DFT results

Formula	Symmetry	System	Method	Surface energy per unit area [J m⁻²]
Pb3O(OH)2I2	C2/m	(001) slab, I termination above Pb	r2SCAN meta-GGA	0.14
AlB2-type ScB2	P6/mmm	(0001) slab, a half-occupied layer of Sc termination above 2 B	r2SCAN meta-GGA	3.44
HoIr2Si2	P4/nmm	(101) slab, a half-occupied layer of Ho termination above IrSi	r2SCAN meta-GGA	1.92
C5H6N3NaO7	P21/m	(011) slab, a half-occupied layer of H termination above O, a half-occupied layer of H and Na	r2SCAN+rVV10	0.29